DFT results

MgTaRh$_2$ intermetallic (space group I4/mmm), (100) surface plane, t$_{film}$ = 6.3 Å by HSE (remark: doubtful: it includes the strain energy of another functional's geometry) -> surface energy 2.16 J/m²